When the reaction InCl3(g) → InCl2* + Cl* (dissociative adsorption; the two halves go to neighbouring atoms of two dimers in one row) at whichever two nearby dimer atoms give the lowest path (bare Ge and bare Ge) on clean Ge(001)-(2×1) (2.56 nm² surface cell) is calculated with rev-vdW-DF2//r2SCAN+rVV10 (remark: r2SCAN+rVV10 missed its lab check on barriers; a lower path may exist; a state with two lone dangling bonds may have a lower, spin-polarized form; the saddle may be that of another motion), the activation barrier (from the adsorbed state) is 0.36 eV and the transition-state energy (relative to the separated reactants) is -2.07 eV.

We ran rev-vdW-DF2 on r2SCAN+rVV10 geometries on the reaction Hf-O + H2S → Hf-SH + H-O of one molecule with one Hf-O bond in a-HfO₂ (at the bond with the most stable TS found) (remark: barely checked against measurements; a learned potential made the glass; probably about 0.2 eV too low, to judge by coupled cluster on molecules; the search is unsure in glasses with a metal; the molecule may have easier ways to react; the attacked bond doesn't fully break; a higher saddle may lie on the way) and found that its activation barrier (from the molecule's lowest state beside the bond) is 0.90 eV.

We ran HSE06-D3(BJ)//r2SCAN+rVV10 on the etch step (*N)2(*NH)SiF + HF(g) + H2O(g) → (*N)(*NH)SiF2 + *NH + H2O(g) (HF breaking the Si-N back bond (to *N), with H2O as the proton's relay) on amorphous Si3N4 with 4.3 F and 4.3 NH per nm² (at the Si that starts bonded to F at 1.59, N at 1.69, N at 1.80 and N at 1.84 Å, whose 1.80 Å bond breaks, 1.16 nm² cell) (remark: r2SCAN+rVV10 missed its lab check on barriers; a lower path may exist; its edge-sharing tetrahedra may be unusually reactive; one patch of a glass that a learned potential made; one site of one small amorphous model; the surface is metastable, as it has a lower form) and found that its activation barrier (from the adsorbed state) is 1.30 eV, its transition-state energy (relative to the separated reactants) is 0.15 eV and its reverse barrier (from the adsorbed products) is 0.92 eV.

When the reaction O-H* + O-NbCl4* → (O)2NbCl3* + HCl (later ligand exchange; following O-H* + NbCl5 → O-NbCl4* + HCl; the grafted Nb is bonded to one O and one OH of the surface) on amorphous SiO2 with 4.1 OH per nm² (1.45 nm² cell) is calculated with RPBE//r2SCAN+rVV10 (remark: r2SCAN+rVV10 missed its lab check on barriers; a higher saddle may lie on the way; one patch of a glass that a learned potential made), the activation barrier is 0.50 eV, the reverse barrier (from the adsorbed products) is 0.26 eV and the overall barrier (largest rise from any state to a later one, desorption included) is 0.50 eV.

We ran RPBE//r2SCAN+rVV10 on the reaction AsHC(CH3)3* → AsH* + H* + CH2C(CH3)2(g) (β-hydride elimination; the group's β H atom goes to a surface Ga atom that is two bonds from its site) at a threefold atom at the trench's edge and the dimer atom that it bears (Ga-AsHC(CH3)3 and As-H) on otherwise bare β2(2×4)-reconstructed GaAs(001) surface (2.55 nm² surface cell) (remark: not checked against measurements; a lower path may exist; the reference surface relaxed to a lower form) and found that its activation barrier is 2.56 eV and its reverse barrier (from an intermediate) is 1.12 eV.

When the reaction NH3(g) + C2H5* → NH2* + C2H6(g) (exchange with a surface group; the molecule's H atom bonds to the surface group's C atom, and the rest of the molecule stays on the surface) at a surface Ga atom on otherwise hydrogen-covered GaN(0001) surface (3/4 ML H, with an H-terminated Ga neighbour, 1.05 nm² supercell) is calculated with RPBE//r2SCAN+rVV10 (remark: not checked against measurements; the barrier may be largely the molecule's release from another site), the activation barrier (from the adsorbed state) is 1.40 eV, the transition-state energy (relative to the separated reactants) is 0.24 eV and the reverse barrier (from the adsorbed products) is 0.52 eV.

We ran rev-vdW-DF2 on r2SCAN+rVV10 geometries on the reaction Si-O + HF → Si-F + H-O of one molecule with one Si-O bond in a-La₂Si₂O₇ (single site chosen for a low-energy product: bond length 1.64 Å, Si under attack bound to 4 O, departing O bound to 1 Si and 2 La with angles of 96° and 108° to that bond) (remark: barely checked against measurements; a learned potential made the glass; other bonds change too; probably about 0.2 eV too low, to judge by coupled cluster on molecules; the search is unsure in glasses with a metal; the highest of 2 saddles; includes the molecule's move from another atom, where it may react more easily; a higher saddle may lie on the way) and found that its activation barrier (from the molecule's lowest state beside the bond) is 0.95 eV.

When the reaction OH* + H2S → SH* + H2O (surface group's replacement) on hydroxylated rutile SnO2(110), with 4.7 terminal OH and 4.7 bridging OH per nm² (1.29 nm² cell) is calculated with RPBE//r2SCAN+rVV10 (remark: not checked against measurements; sensitive to the slab's thickness), the activation barrier (from the adsorbed state) is 1.33 eV, the transition-state energy (relative to the separated reactants) is 1.35 eV and the reverse barrier (from the adsorbed products) is 1.26 eV.